tetragonal Ga3PtLa (100) (I4mm), d_slab = 6.5 Å / r2SCAN+SOC (remark: doubtful: it includes the strain energy of another functional's geometry) / surface energy: 1.24 J/m2
WP2 (C2/m), (010) surface, 4.7 Å film / r2SCAN / surface energy: 1.94 J/m2
rhombohedral Ga4CoRu2Sc (11-20) (R-3m), d_slab = 10.6 Å / HSE06 (remark: doubtful: it includes the strain energy of another functional's geometry) / surface energy: 1.61 J/m2
ScAuIn (P-62m), (10-10) surface, 11.0 Å film / r2SCAN+SOC (remark: doubtful: it includes the strain energy of another functional's geometry) / surface energy: 1.43 J/m2
Fe7Co (I4/mmm), (100) surface, 5.9 Å film / PBEsol / surface energy: 2.87 J/m2
monoclinic CoHf2Si2 (010) (C2/m), d_slab = 3.8 Å / PBEsol / surface energy: 2.59 J/m2
trigonal In3NiPd (11-20) (P-3m1), d_slab = 8.9 Å / PBEsol / surface energy: 1.02 J/m2
rhombohedral Rh2V3Ta3 (10-10) (R32), d_slab = 10.0 Å / r2SCAN / surface energy: 3.01 J/m2
Hf2ZrRhAu2Al3 (Amm2), (010) surface, 17.4 Å film / MACE-MPA-0 (machine-learned potential) / surface energy: 1.70 J/m2
orthorhombic TaBa2RbO5 (100) (Immm), d_slab = 8.1 Å / PBEsol / surface energy: 0.63 J/m2
orthorhombic GaVO3 (010) (Cmcm), d_slab = 12.1 Å / BEEF-vdW (remark: not the ground state; doubtful: it includes the strain energy of another functional's geometry) / surface energy: 0.86 J/m2
Cu8GaAl2 (P-1), (100) surface, 3.5 Å film / PBEsol / surface energy: 1.81 J/m2
monoclinic TiZrN (001) (C2/m), d_slab = 19.7 Å / r2SCAN+SOC (remark: doubtful: it includes the strain energy of another functional's geometry) / surface energy: 1.84 J/m2
PdCuIn4 (I422), (100) surface, 9.9 Å film / PBEsol / surface energy: 0.89 J/m2
hexagonal V2ScB6 (10-10) (P6/mmm), d_slab = 13.6 Å / SevenNet-l3i5 (machine-learned potential) / surface energy: 3.23 J/m2
orthorhombic Ga4Cu2YCa (110) (Amm2), d_slab = 8.9 Å / vdW-DF3-opt1 (remark: doubtful: it includes the strain energy of another functional's geometry) / surface energy: 1.40 J/m2
orthorhombic MoZrO4 (100) (Cmmm), d_slab = 10.0 Å / MACE-MPA-0 (machine-learned potential) / surface energy: 0.80 J/m2
tetragonal Zn8Pd (100) (I4/mmm), d_slab = 8.1 Å / BEEF-vdW (remark: doubtful: it includes the strain energy of another functional's geometry) / surface energy: 0.77 J/m2
tetragonal AlGa2LaMg (100) (I-4m2), d_slab = 4.3 Å / MACE-MPA-0 (machine-learned potential) / surface energy: 0.91 J/m2
orthorhombic ordered MgS0.5Se0.5 (100) (Pmmn), d_slab = 7.5 Å / PET-OMAD-S (machine-learned potential) / surface energy: 0.82 J/m2
GeTe2 (I-42d), (110) surface, 12.4 Å film / SCAN (remark: doubtful: it includes the strain energy of another functional's geometry) / surface energy: 0.37 J/m2
hexagonal InAu (10-10) (P6_3/mmc), d_slab = 3.7 Å / PBEsol / surface energy: 0.68 J/m2
rhombohedral NiRh4 (10-11) (R-3m), d_slab = 9.2 Å / PBEsol / surface energy: 2.77 J/m2
rhombohedral ordered Ga0.8Al0.2P (11-20) (R3m), d_slab = 3.8 Å / r2SCAN / surface energy: 0.74 J/m2